DFT results

Task: estimate the r2SCAN result for WMo₂TiSe₈ [P3m1] ([11-20] axis strained by +3.6%, remaining dimensions unchanged).
Answer: N(E) within ~0.4 eV of E_F 0.152 states/eV per atom

Q: What does r2SCAN give for Hf₆PtSn [P-3] (+4.5% biaxial strain parallel to (0001))?
A: The N(E) within ~0.4 eV of E_F is 0.802 states/eV per atom and the average in-plane stress (σ_xx + σ_yy)/2 (tensile > 0) is 8.341 GPa.

Task: estimate the PBEsol result for VPd₃ [Fmmm].
Answer: N(E) within ~0.4 eV of E_F 0.844 states/eV per atom and largest on-site spin moment 0.826 Bohr magnetons

Task: estimate the SCAN result for Ga₂B₄N₅P [P3m1] (remark: doubtful).
Answer: N(E) within ~0.4 eV of E_F 0.211 states/eV per atom

Task: estimate the r2SCAN result for Au₆Mn₅ [Immm] (under 4 GPa).
Answer: N(E) within ~0.4 eV of E_F 0.402 states/eV per atom, spin polarization P close to the Fermi level 1.05 % and largest on-site spin moment 4.061 Bohr magnetons

Task: estimate the PBEsol result for Pt₆Te₅S [R32] (with the lattice vectors of Pd₆Te₅S).
Answer: N(E) within ~0.4 eV of E_F 0.540 states/eV per atom

Q: What does HSE06 give for ordered Zr₀.₇₅Ti₀.₂₅Sb [P-6m2] (P-6m2-ordered, unlike-pair fraction 0%)?
A: The N(E) within ~0.4 eV of E_F is 0.429 states/eV per atom.

Q: What does PBEsol give for Ta₂Nb₉ [C2/m] ([001] axis strained uniaxially by +1.5%)?
A: The N(E) within ~0.4 eV of E_F is 1.390 states/eV per atom, the E_strain is 1.020 meV atom⁻¹ and the longitudinal stress in uniaxial tension (+) or compression (−) is 1.522 GPa.

Task: estimate the r2SCAN result for Zr₄Co₇Ge₆ [Im-3m].
Answer: N(E) within ~0.4 eV of E_F 0.525 states/eV per atom

Task: estimate the r2SCAN result for In₉SnBi₂ [P4/mmm] (-0.5% biaxial strain parallel to (001)).
Answer: N(E) within ~0.4 eV of E_F 0.478 states/eV per atom

Task: estimate the PBEsol result for Ba₂CuAuAs₂ [C2/m] (under +2.25% shear between [010] and [100]).
Answer: N(E) within ~0.4 eV of E_F 0.187 states/eV per atom, E_strain 1.398 meV atom⁻¹ and shear stress τ 0.780 GPa

Task: estimate the TPSS result for HfTi3Se8 [C2/m] (remark: doubtful: the average over energy may be far from the value at the Fermi level itself, and can even change the other way).
Answer: N(E) within ~0.4 eV of E_F 0.262 states/eV per atom

Q: What does HISS give for Hf₄CoNi₃Si₄ [Pmm2] (with the lattice vectors of V₄CoNi₃Si₄)?
A: The N(E) within ~0.4 eV of E_F is 0.224 states/eV per atom.

Task: estimate the PBEsol result for NiBi₂O₆ [P4₂/mnm] (ferromagnetic (001) planes stacked antiferromagnetically).
Answer: N(E) within ~0.4 eV of E_F 0.380 states/eV per atom, largest on-site spin moment 0.636 Bohr magnetons and total energy minus that of the run with ferromagnetic starting moments 2.91 meV per Ni atom

Q: What does PBEsol give for RhCoPtAl [Pmmm] (↑↑ spin arrangement)?
A: The N(E) within ~0.4 eV of E_F is 1.245 states/eV per atom and the spin polarization P close to the Fermi level is -25.75 %.

Task: estimate the HSE06 result for Zr₂CrWTa₄C₈ [P-1] (-3% biaxial strain parallel to (001)).
Answer: N(E) within ~0.4 eV of E_F 0.215 states/eV per atom, spin polarization P close to the Fermi level -7.75 %, largest on-site spin moment 2.456 Bohr magnetons, E_strain 44.73 meV atom⁻¹ and average in-plane stress (σ_xx + σ_yy)/2 (tensile > 0) -22.24 GPa

Q: What does LDA give for ordered NbS₀.₅Se₀.₅Te [P3m1] (+1% biaxial strain parallel to (0001))?
A: The N(E) within ~0.4 eV of E_F is 0.772 states/eV per atom.

Task: estimate the PBEsol result for ZrPtSb [Pnma].
Answer: N(E) within ~0.4 eV of E_F 0.581 states/eV per atom

Task: estimate the r2SCAN result for RuPN [Pmn2₁] (Pm configuration).
Answer: N(E) within ~0.4 eV of E_F 0.157 states/eV per atom and configurational energy (Pmn21 ordering taken as zero) 12.51 meV atom⁻¹

Q: What does r2SCAN give for ordered Si₁.₅Sn₀.₅C [P3m1] (-0.75% biaxial strain parallel to (0001))?
A: The N(E) within ~0.4 eV of E_F is 0.115 states/eV per atom, the E_strain is 1.614 meV atom⁻¹ and the average in-plane stress (σ_xx + σ_yy)/2 (tensile > 0) is -2.278 GPa.

Task: estimate the r2SCAN result for Zr₈Fe₃Pt [C222].
Answer: N(E) within ~0.4 eV of E_F 0.967 states/eV per atom

Q: What does LDA give for Nb₅Ir₇ [Pmm2] ((001) plane strained biaxially by +3.6%, remaining dimensions unchanged)?
A: The N(E) within ~0.4 eV of E_F is 0.909 states/eV per atom.

Task: estimate the r2SCAN result for La3Ni2S6 [I4/mmm] (+2.4% biaxial strain in the (001) plane, other dimensions held).
Answer: N(E) within ~0.4 eV of E_F 0.483 states/eV per atom, E_strain 15.55 meV atom⁻¹ and average in-plane stress (σ_xx + σ_yy)/2 (tensile > 0) 4.449 GPa

Q: What does HSE06 give for W₄ReMo₃Sn₄ [Amm2] ((100) plane strained biaxially by +1.5%, remaining dimensions unchanged)?
A: The N(E) within ~0.4 eV of E_F is 0.327 states/eV per atom, the E_strain is 10.57 meV atom⁻¹ and the average in-plane stress (σ_xx + σ_yy)/2 (tensile > 0) is 5.898 GPa.

Task: estimate the PBEsol+SOC result for CrAl3 [I4/mmm].
Answer: N(E) within ~0.4 eV of E_F 0.462 states/eV per atom, largest on-site spin moment 2.021 Bohr magnetons and maximum absolute site-resolved orbital moment m_orb 0.010 Bohr magnetons

Task: estimate the r2SCAN result for Ga₃B₅N₆Sb₂ [Pm] (under 7.5 GPa).
Answer: N(E) within ~0.4 eV of E_F 0.125 states/eV per atom

Task: estimate the HSE06 result for Co₉InSn₂ [P-3m1].
Answer: N(E) within ~0.4 eV of E_F 0.305 states/eV per atom, spin polarization P close to the Fermi level -28.32 % and largest on-site spin moment 2.132 Bohr magnetons

Q: What does PBEsol give for In4Ga4SeSTe6 [Pm]?
A: The N(E) within ~0.4 eV of E_F is 0.394 states/eV per atom.

Q: What does LDA give for Sn₃Zn₃SeTe₅ [P2/m]?
A: The N(E) within ~0.4 eV of E_F is 0.283 states/eV per atom.

Task: estimate the PBEsol result for LiGe₆ [Cmcm].
Answer: N(E) within ~0.4 eV of E_F 0.299 states/eV per atom

Task: estimate the r2SCAN result for Ta3O8 [Pmma].
Answer: N(E) within ~0.4 eV of E_F 0.410 states/eV per atom

Q: What does r2SCAN+SOC give for HgSnBi2 [Pm-3m]?
A: The N(E) within ~0.4 eV of E_F is 0.497 states/eV per atom.